Calculated properties

When the reaction [C2H3O2]* + TiCl4 → Cl* + [C2H3O2]TiCl3* at a full inhibitor layer of acetic acid (bound by AcOH → C2H3O2* + ½ H2; 7.6 per nm²) on bare Ru(0001) (1.57 nm² cell, gas at 10 Pa) is calculated with transition-state theory on optB88-vdW//r2SCAN+rVV10 (remark: not checked against measurements; a chelated product may be lower; a product has no bond to the surface, and might desorb; with estimated vibrations), the lg(k_rev/s⁻¹), T = 250 °C is -10.5. When the reaction C4H10O3P* + H2O → BuPO3H2 + OH* at a full inhibitor layer of butylphosphonic acid (bound by BuPO3H2 → PC4H10O3* + ½ H2; 5.9 per nm²) on Mo(110) (clean surface) (1.54 nm² slab cell, gas phase at 10 Pa) is calculated with transition-state theory on r2SCAN+rVV10 (remark: this method missed its lab check on layers' densities and losses; a higher saddle may lie on the way), the lg(k_rev/s⁻¹), T = 250 °C is 12.5 and the log10 γ (γ = reaction probability per collision) at 250 °C is -9.9.